First-principles data

We ran DD-PBE0 on HSE06 geometries on substitutional Hg on the Ga site in α-GaN (charge 0, spin 1/2, about Cs symmetry, nucleus: Ga with 4 N at 1.94 to 1.95 Å, 3.51 Å from the atom with the most spin) and found that its ⁶⁹Ga quadrupole coupling constant is 1.68 MHz and its Voronoi spin population of the atom is -0.002 electrons.

We ran r2SCAN on HSE06 geometries on a complex of substitutional Zr on the Ga site and substitutional Li on the Ga site in beta-Ga₂O₃ (charge +1, spin 1, on the Ga site with 4 O at a mean 1.84 Å and the Ga site with 6 O at a mean 2.00 Å, about C1 symmetry, nucleus: Ga with 6 O at 1.93 to 2.06 Å, 2.01 Å from the atom with the most spin) and found that its ⁶⁹Ga quadrupole coupling constant is 11.3 MHz and its Voronoi spin population of the atom is -0.008 electrons.